Computed values

Within HSE06 hybrid DFT, a carbon monovacancy adjacent to a silicon antisite on the carbon site (V_C–Si_C) in 4H-SiC [P6₃mc] (most favourable atomic arrangement for each defect charge) (remark: a charge isn't stable at this strain; not checked against measurements) is found to have a (+2/+1) charge transition level above the VBM at +2% biaxial strain in the (001) plane of 1.180 eV.